r2SCAN ΔSCF on r2SCAN+rVV10 geometries gives a surface Pt atom (bonded to 9 Pt, and to N of the adsorbate; 1.1 Å below the adsorbate-free surface's top heavy atom) beside reacted pyridine (split into C5H4N (on O and Pt) and H (on Pt)) on (111) surface of platinum with 25% of its fcc hollows occupied by oxygen in a 2×2 superstructure (coverage 0.94 per nm²) (remark: its lab check passed, but had no case like this; other products may be lower) a binding energy of the Pt 4f7/2 photoemission line (zero at the Fermi level, calibrated using one measured line) of 71.32 eV, a platinum 4f7/2 core-electron binding energy shift (ΔCEBE) from the same level in the substrate of 0.26 eV, a Pt 4f7/2 XPS shift due to initial-state effects, measured from the substrate's own peak of 0.11 eV and a ΔBE_final(Pt 4f7/2) vs. substrate peak of 0.15 eV.